First-principles data

PBEsol ΔSCF on r2SCAN+rVV10 geometries predicts that a Hf atom (in C9H24HfN3; bonded to 3 N, and to 2 O of the surface) of the adsorbed product of the step O-H* + Hf(NEtMe)4 → O-Hf(NEtMe)3* + HNEtMe on OH-terminated m-HfO2(-111) (terminal OH: 2.3 nm⁻², bridging OH: 2.3 nm⁻²) (adsorbed at an areal density of 0.76/nm²) (remark: not checked against measurements; the product may have lower forms; less sure for a transition metal in a compound) has a core-level Hf 4f7/2 binding-energy shift (relative to Hf bonded to 4 N in gaseous Hf(NEtMe)4) of 0.46 eV.